Simulation summary

According to TM, a neutral Hf monovacancy (site 6 of 6) in Hf₆TiC₅N₂ (Cm) (42-atom cell, from the pure elements) (remark: doubtful: it includes the strain energy of another functional's geometry) has a formation energy of 7.08 eV.
At the DFT-r2SCAN level, iron aluminum silicide (FeAl₃Si₂) (I4cm) shows a lattice constant a of 6.021 Å and a lattice constant c of 9.460 Å.
According to DFT-HSE06, Fr₅HF₄ (I4/m) has a volume of 30.7 Å³ per atom.
At the PET-MAD-S 1.6 (machine-learned potential) level, lead cadmium sulfide (Pb₄CdS₅) (Immm) shows a shear modulus (Hill average) of 18.35 GPa, a Young's modulus (Hill average) of 49.76 GPa, a Poisson's ratio (Hill average) of 0.356, a longitudinal speed of sound in a polycrystal of 3.378 km/s, a transverse speed of sound in a polycrystal of 1.597 km/s and an elastic Debye temperature of 181.9 K.
At the PET-OMAD-S (machine-learned potential) level, As substituting for Nb (12-fold site) in Nb5Se4 (I4/m) (1 in 15) shows a substitution energy of 0.75 eV.
According to DFT-PBEsol, Na substituting for Ag in Ti2Ag (I4/mmm) (11.1% Na) has a density of states within about 0.4 eV of the Fermi level of 0.850 states/eV per atom.
According to DFT-HSE06, Bi substituting for Hg (next to 2 Se and 2 Te) in Cd₂Hg₂Se₃Te (P1) (1 in 8) has a substitution energy of 1.48 eV.
At the DFT-HSE06 level, a (110) slab of RuNi₄ intermetallic (I4/m) (11.9 Å film) shows a work function of 4.69 eV.
According to DFT (LDA), a neutral Al-on-In antisite in In2GaAlN4 (P-42m) (32-atom cell, from the pure elements) (remark: doubtful: it includes the strain energy of another functional's geometry) has a formation energy of -2.68 eV.
According to r²SCAN+rVV10, Al substituting for Sn (9-fold site) in Ca₂NiSn₂ intermetallic (C2/m) (1 in 12) has a density of states within about 0.4 eV of the Fermi level of 0.530 states/eV per atom.
According to DFT-r2SCAN, a (110) film of NbPt₂ intermetallic (about 10 Å thick, with Ti for the outermost Nb) has a work function of 4.72 eV.
At the DFT-r2SCAN level, a (10-10) slab of Nb (P6₃/mmc) (14.1 Å film) shows a mean distance to the nearest neighbour of 2.757 Å, a distance between the film's outermost nuclei of 12.78 Å and a shortest distance between two atoms of 2.436 Å.
At the DFT-r2SCAN level, BeZnSeTe (R3m) shows a lattice constant a of 4.008 Å and a lattice constant c of 19.55 Å.
At the DFT-r2SCAN level, a (100) slab of niobium nickel silicide (NbNiSi₂) (P4/nmm) (3.5 Å film) shows a largest spin moment on one atom of 0.000 μB.
According to r²SCAN+D3(BJ)-ATM, a (100) slab of scandium gallium oxide (Sc₄Ga₂O) (I4/mmm) (10.4 Å film) has a work function of 3.19 eV.
According to DFT-r2SCAN, a (11-20) slab of Mn₂Fe₄Co intermetallic (R3m) (6.1 Å film) has a magnetic moment of 3.03 μB per atom.
At the PET-MAD-S 1.6 (machine-learned potential) level, SnSi₈C (R3m) shows a formation energy of 0.29 eV per atom.
At the DFT-HSE06 level, a (11-20) slab of BaLa₂Co intermetallic (P-3m1) (10.1 Å film) (remark: doubtful: it includes the strain energy of another functional's geometry) shows a surface energy of 0.67 J/m².
According to DFT-r2SCAN, Ga substituting for Au in nickel gold oxide (Ni₃AuO) (Pm-3m) (1 in 7) has a density of states within about 0.4 eV of the Fermi level of 0.988 states/eV per atom.
At the optPBE-vdW level, Si substituting for Ga (11-fold site) in TiIrGa5 (P4/mmm) (5% Si) shows a density of states within about 0.4 eV of the Fermi level of 0.508 states/eV per atom.
According to r²SCAN+D3(BJ), a (001) slab of CsBH₄ (F-43m) (7.2 Å film) has an electron affinity of 0.54 eV.
At the DFT-PBEsol level, a neutral Rh monovacancy in Rh₃Co intermetallic (P6₃/mmc) (24-atom cell, Co-rich) shows a formation energy of 2.15 eV.
According to rev-vdW-DF2, a (001) slab of La₂PtPd₂ intermetallic (Immm) (8.0 Å film) has a work function of 2.57 eV.
According to DFT-r2SCAN, a (10-10) film of calcium manganese gallium germanide (Ca₃MnGa₃Ge₂) (about 12 Å thick (on the ordered crystal's own axes), with Mg for the outermost Ca) has a calculated band gap of 0.00 eV.